compound, symmetry, system, theory, calculated smallest direct gap [eV], experiment
c-boron arsenide, -, -, optB88-vdW, 3.351, "smallest direct gap = 4.12 eV (298 K, ellipsometry)"
ZnO (zinc(II) oxide), F-43m, "ε_[111] = -1.5%, uniaxial", GW (G0W0@PBE), 1.805, "unstrained ZnO (zinc blende, F-43m): band gap = 3.27 eV"